| compound | case | method | result |
|---|---|---|---|
| an intermediate of the gas-phase ligand exchange Ga(CH3)3 + Al(N(CH3)2)3 → Ga(N(CH3)2)(CH3)2 + Al(N(CH3)2)2(CH3) | singlet, with both the old and the new bonds | ωB97X-D3(BJ) | interatomic distance R(Ga-C) for the bond cleaved during the reaction 2.22 Å; MBO of the Ga–C bond that breaks in the reaction 0.51; interatomic distance R(Al-N) for the bond cleaved during the reaction 1.94 Å; MBO of the Al–N bond that breaks in the reaction 0.64; distance between the Ga and N atoms that become bonded in the reaction 2.01 Å; bond order (Mayer) of the Ga–N bond formed on going from reactants to products 0.58 |
| metathesis reaction GaF3 + In(CH3)3 → Ga(CH3)F2 + In(CH3)2F in the gas phase | - | ωB97X-D3(BJ) | newly formed Ga–C bond distance in product 1 1.93 Å; MBO of the newly formed Ga–C bond in product 1 1.11; Hirshfeld charge of Ga in the first product 0.69 e; new In–F bond length in the second product 1.98 Å; MBO of the newly formed In–F bond in product 2 0.78; Hirshfeld partial charge q(In) in the second product 0.68 e |